First-principles data

Calculations on the ScTi4N5 (010) surface (space group Immm) with RPBE (remark: on (010), O next to Sc, H to N) yield a RPBE energy of H2O fragments coadsorbed on neighboring sites of -0.34 eV.

With RPBE, we obtain for the Nd5Te7 (001) surface (space group C2/m) (remark: on the first side of (001), next to Nd) a RPBE energy of H2O fragments coadsorbed on neighboring sites of -0.56 eV.